ZrNbNO3 (P21), In substituting for Zr, 1 in 4 by PBEsol (remark: doubtful) → calculated largest energy gap near the Fermi level 1.921 eV
Zn3MgS3Te (P3m1), neutral Te vacancy (V_Te) (next to 4 Zn), 48-site supercell by HSE06 → calculated largest energy gap near the Fermi level 1.043 eV, calculated occupied-unoccupied gap 1.043 eV